Simulation summary

rhombohedral Sc4MgGa3 in R-3m by r2SCAN → electrons per atom (filled shells, Sc 3d) 1.9, band centre from the Fermi level (filled shells, Sc 3d) -1.67 eV, electrons per atom (filled shells, Ga 4s) 1.3, band centre from the Fermi level (filled shells, Ga 4s) -6.64 eV, electrons per atom (filled shells, Ga 4p) 2.7, band centre from the Fermi level (filled shells, Ga 4p) -2.34 eV
Cs4AgI3 in Cmmm by HSE06 → calculated least direct gap 2.68 eV, calculated band gap with spin-orbit coupling 2.66 eV, calculated least direct gap with spin-orbit coupling 2.68 eV
rhombohedral FrYTe2 in R-3m by r2SCAN+rVV10 shifted to the HSE06 gap → refractive index at 589 nm (across c) 2.81, refractive index at 589 nm (along c) 2.70
orthorhombic ScFe6In6 in Immm by r2SCAN → electrons per atom (filled shells, Sc 3d) 2.0, band centre from the Fermi level (filled shells, Sc 3d) -1.60 eV, electrons per atom (filled shells, Fe 3d) 6.7, band centre from the Fermi level (filled shells, Fe 3d) -2.50 eV, electrons per atom (filled shells, In 5s) 1.2, band centre from the Fermi level (filled shells, In 5s) -5.85 eV
rhombohedral Pm7RhBr12 in R-3 by r2SCAN+rVV10 → nearest neighbours (Pm–Rh) 2.74 Å, nearest neighbours (Pm–Br) 2.93 Å
Ta8NbMo2 in C2/m by r2SCAN → elastic constant (C11) 302 GPa, elastic constant (C12) 169 GPa, elastic constant (C13) 164 GPa, elastic constant (C22) 291 GPa, elastic constant (C23) 165 GPa, elastic constant (C33) 306 GPa
monoclinic Y6Bi3Sb2Te in C2/m by r2SCAN+rVV10 → band centre from the Fermi level (filled shells, Te 5p) -4.26 eV
rhombohedral Ba2Mg15Al2 in R-3m by r2SCAN (remark: metallic, and in good metals electrons carry most of the heat) → bulk over shear modulus 1.19, longitudinal sound speed 5.57 km/s, transverse sound speed 3.51 km/s, mean sound speed 3.86 km/s, Debye temperature 390 K, minimum lattice thermal conductivity 0.81 W/(m K)
monoclinic Sm4Fe3B6 in C2/m by r2SCAN → mean Bader basin volume (Sm) 19.8 Å³, mean Bader basin volume (Fe) 18.6 Å³, mean Bader basin volume (B) 8.7 Å³
Pd6CuTe in C2/m by r2SCAN → absorption of a small sphere in water (400 to 700 nm) 18 μm²/μm³, absorption of a small sphere in water (700 to 1350 nm) 4.0 μm²/μm³
tetragonal CrFe in P4/nmm by r2SCAN → mean interband ε2 from 800 to 2500 nm 40
La3PdSi2 in Pnma by r2SCAN → log moment slope with log volume -0.10, hydrostatic bulk modulus 55.2 GPa